r²SCAN+DMFT at 600 K with no U on the anions, paramagnetic, from the conductivity under 0.5 eV predicts that ScTi2N3 (Immm, #71) (double counting: following, bands: r2scan, kelvin: 600, wavelength: 633) has a plasma energy of the conductivity under 0.5 eV by DMFT of 6.06 eV.
r²SCAN+DMFT at 600 K with a fixed double counting, paramagnetic, from the conductivity under 0.5 eV predicts that Co6Al5Ge (Cmmm, #65) has a plasma energy of the conductivity under 0.5 eV by DMFT of 4.18 eV.
r²SCAN+DMFT at 600 K with a fixed double counting, paramagnetic, from the conductivity under 0.5 eV predicts that Mn2FeGa (Imm2, #44) has a plasma energy of the conductivity under 0.5 eV by DMFT of 3.86 eV.
r²SCAN+DMFT at 600 K with a fixed double counting, paramagnetic, from the conductivity under 0.5 eV gives SrLa2Mn3Sn3 (P4/nmm) (double counting: fixed, bands: r2scan, kelvin: 600, wavelength: 5000) a plasma energy of the conductivity under 0.5 eV by DMFT of 2.28 eV.
r²SCAN+DMFT at 600 K with no U on the anions, paramagnetic, from the conductivity under 0.5 eV gives Sc3Ti4N8 (R-3m, #166) (double counting: following, bands: r2scan, kelvin: 600, wavelength: 5000) a plasma energy of the conductivity under 0.5 eV by DMFT of 3.47 eV.
r²SCAN+DMFT at 600 K with no U on the anions and a fixed double counting, paramagnetic, from the conductivity under 0.5 eV gives LiMn3Te4 (Pm-3m, #221) (double counting: fixed, bands: r2scan, kelvin: 600, wavelength: 5000) a plasma energy of the conductivity under 0.5 eV by DMFT of 2.61 eV.
r²SCAN+DMFT at 600 K with no U on the anions, paramagnetic, from the conductivity under 0.5 eV predicts that RuSb2O6 (P4_2/mnm, #136) (double counting: following, bands: r2scan, kelvin: 600, wavelength: 633) has a plasma energy of the conductivity under 0.5 eV by DMFT of 1.55 eV.
r²SCAN+DMFT at 600 K with no U on the anions, paramagnetic, from the conductivity under 0.5 eV predicts that BiVO3 (P2_1/c, #14) (double counting: following, bands: r2scan, kelvin: 600, wavelength: 633) (remark: as a metal, which may be false) has a plasma energy of the conductivity under 0.5 eV by DMFT of 0.49 eV.
r²SCAN+DMFT at 600 K with J = 0.1 eV and no U on the anions, paramagnetic, from the conductivity under 0.5 eV gives YTiO3 (Pnma, #62) (j: 0.1, double counting: following, bands: r2scan, kelvin: 600, wavelength: 633) (remark: as a metal, which may be false) a plasma energy of the conductivity under 0.5 eV by DMFT of 0.62 eV.
PBEsol+DMFT at 600 K with no U on the anions, paramagnetic, from the conductivity under 0.5 eV gives Sr7Ru3O13 (P4/mmm, #123) (double counting: following, bands: pbesol, kelvin: 600, wavelength: 633) a plasma energy of the conductivity under 0.5 eV by DMFT of 2.61 eV.
r²SCAN+DMFT at 600 K with no U on the anions, paramagnetic, from the conductivity under 0.5 eV predicts that rutile VO2 (P42/mnm) (double counting: following, bands: r2scan, kelvin: 600, wavelength: 633) has a plasma energy of the conductivity under 0.5 eV by DMFT of 3.63 eV.
r²SCAN+DMFT at 600 K with no U on the anions, paramagnetic, from the conductivity under 0.5 eV gives Mn2SbTe (P-6m2, #187) (double counting: following, bands: r2scan, kelvin: 600, wavelength: 5000) a plasma energy of the conductivity under 0.5 eV by DMFT of 2.93 eV.
r²SCAN+DMFT at 600 K with no U on the anions and a fixed double counting, paramagnetic, from the conductivity under 0.5 eV gives Fe9Ga2Ge3Te8 (P-6m2, #187) (double counting: fixed, bands: r2scan, kelvin: 600, wavelength: 5000) a plasma energy of the conductivity under 0.5 eV by DMFT of 2.49 eV.
r²SCAN+DMFT at 600 K with no U on the anions and a fixed double counting, paramagnetic, from the conductivity under 0.5 eV predicts that Li2Ba3Fe4As6 (C2/m, #12) (remark: as a metal, which may be false) has a plasma energy of the conductivity under 0.5 eV by DMFT of 2.29 eV.
r²SCAN+DMFT at 600 K with a fixed double counting, paramagnetic, from the conductivity under 0.5 eV gives CaFeH3 (Pm-3m, #221) (double counting: fixed, bands: r2scan, kelvin: 600, wavelength: 5000) a plasma energy of the conductivity under 0.5 eV by DMFT of 2.73 eV.
r²SCAN+DMFT at 600 K with no U on the anions, paramagnetic, from the conductivity under 0.5 eV gives LiNi6O7 (R-3, #148) (double counting: following, bands: r2scan, kelvin: 600, wavelength: 5000) a plasma energy of the conductivity under 0.5 eV by DMFT of 2.12 eV.